ωB97M-V//ωB97X-D3(BJ) gives the gas-phase dissociation HfF4(NHMe2)⁺ (in loosely held pieces) → HfF4⁺ + HNMe2 (remark: not checked against measurements) a dissociation energy at 0 K of 6.23 eV. binary-encounter-Bethe (BEB) theory on Hartree-Fock orbitals with an ωB97M-V threshold predicts that gaseous TaCl3(OEt) (name: trichloro(ethoxo)tantalum) (remark: not checked against measurements; Hartree-Fock's electronic state may differ from DFT's) has an electron-impact ionization rate constant (Maxwellian EEDF, Te = 2 eV) of 4.8e-16 m³/s, an electron-impact ionization rate constant (Maxwellian EEDF, Te = 3 eV) of 3.5e-15 m³/s, an electron-impact ionization rate constant (Maxwellian EEDF, Te = 5 eV) of 2.3e-14 m³/s and an electron-impact ionization rate constant (Maxwellian EEDF, Te = 10 eV) of 1.3e-13 m³/s. RPBE//rev-vdW-DF2 gives the reaction Mo(CH2CHCH2)Cp(CO)2* → Mo(CH2CHCH2)Cp(CO)* + CO* on Mo(110) precovered with 1.7 (Cp) per nm² (lateral cell area: 1.75 nm²) a transition-state energy relative to the gas-phase reactant of -1.25 eV and an ETS(covered) − ETS(clean), both relative to the gas phase of 0.68 eV. RPBE//rev-vdW-DF2 predicts that the reaction C2H2* → 2 CH* on Al-terminated θ-CuAl2(001) (remark: not checked against measurements) has an energy of reaction with all species adsorbed separately of -0.84 eV. r2SCAN+rVV10 gives Ti(NMe2)4 adsorbed on a free monolayer of WSe2 (intact molecule, surface coverage 0.66 nm^-2) a min. nonbonded d(H···Se), H in adsorbate, Se in surface of 2.85 Å and a largest adsorption-induced change in Ti-N bond length of -0.017 Å. r2SCAN on r2SCAN+rVV10 geometries gives a C atom (bonded to 2 H, O and C; one of 5 alike) of gaseous pentaethoxotantalum (Ta(OEt)5) (gas phase, single molecule) a Bader charge on C in the ground state of 0.54 e, a C Bader charge (core-hole state, incl. hole charge) of -0.51 e and a CLS_max − CLS_min for C 1s over like atoms (initial state) of 0.06 eV. PBEsol gives polar orthorhombic (Pca21) HfO2 with Ce on 3.12% of the cation sites (zero stress, single Hf31CeO64 SQS cell, homogeneous polarization switching with polar and spacer layers interchanged) (remark: not checked against measurements; another path to the same state is lower) a switching barrier Eb of 86.0 meV per formula unit. RPBE ΔSCF on r2SCAN+rVV10 geometries gives a C atom (in C4H10NSi; bonded to 3 H and C) of reacted SiH3(NEt2) (split into C4H10NSi (on Ru) and 3 × H (on Ru)) on adsorbate-free Ru (0001) facet (areal coverage of 0.99 per square nanometer) (remark: not checked against measurements; other products may be lower; the hole is probably overscreened in this small cell; a charge-transfer final state, so the main line may lie higher) a core-level C 1s binding-energy shift (relative to C bonded to 3 H and C in gaseous SiH3(NEt2), after adding the adsorbate-free surface's work function) of -0.45 eV. one-shot HSE06 on r2SCAN+rVV10 orbitals and geometries gives an unsupported 8-cation-layer slab model of the (0001) surface of α-Al2O3 (corundum, R-3c) (indexed with a = 4.8 Å, b = 4.8 Å, c = 13.0 Å, coverage of 2 HF per 20 Å² on each surface) (remark: this method missed its lab check; sensitive to the arrangement of H; the k-mesh can miss a band edge) an ionisation energy from the bulk band edge (face with the higher vacuum level) of 8.16 eV and an ionisation energy I from bulk Ev at the face with lower E_vac of 6.67 eV. HSE06 predicts that O-vacancy defect near the interface of an amorphous HfO2 film on amorphous InGaZn4O7 (layer: amorphous InGaZn4O7, distance from interface 1: 4.0 Å, bonded atoms: 1 In + 3 Zn) (remark: one site in one model; the glass itself may hold the carrier; a nearby site is lower; a lower state of another sort isn't counted; not converged with the cell's size; a lower structure may be missing; this method missed its lab check; includes rebonding) has a mass-weighted distortion ΔQ (+2/0) of 27.5 amu^½ Å. rev-vdW-DF2//r2SCAN+rVV10 predicts that the reaction Ga(CH3)* + 2 F* → Ga vacancy + GaF2(CH3)(g) at a top Ga atom (originally bonded to 6 F) on GaF3(01-12) at its sixfold site (2.01 nm² cell) (remark: not checked against measurements; a state may be metastable) has a ΔE_des of the etch product of 3.42 eV. rev-vdW-DF2//r2SCAN+rVV10 gives an inhibitor layer of pyridine (bound by pyridine → C5H4N* + ½ H2) on bare (110) face of tungsten (slab cell with a surface area of 1.48 nm²) (remark: r2SCAN+rVV10 missed its lab check on layers' densities and losses) a coverage-dependent reaction energy per added molecule (4 to 4.7 molecules per nm²) of -0.77 eV and a coverage-dependent reaction energy per added molecule (4.7 to 5.4 molecules per nm²) of 0.26 eV. r2SCAN+rVV10//rev-vdW-DF2 predicts that the CH3C(CH)NC adsorbate on Ni(111) (remark: the same calculation in rev-vdW-DF2 missed its lab check) has a formation energy referenced to gas-phase CH4, NH3 and H2 of 5.31 eV. ωB97M-V//ωB97X-D3(BJ) gives gaseous AlFBr2 (name: dibromofluoroaluminium) a Br 4p character of the vertically ionized orbital of 98 % and a r_rms of the orbital vacated on vertical ionisation of 2.3 Å. RPBE on r2SCAN geometries predicts that substitutional Ta on the W site in amorphous W4N (mean value over the sites sampled) (remark: not checked against measurements; a learned potential made the glass; only 2 sites gave a value; sites were chosen for an easy hop of the host's atom) has a vacancy binding energy, Eb, with a neighbouring W vacancy (positive if attractive) of 0.20 eV. ωB97M-V//ωB97X-D3(BJ) gives the gas-phase dissociation V(SH)⁻ → V⁻ + SH (remark: not checked against measurements) a dissociation energy at 0 K of 3.70 eV.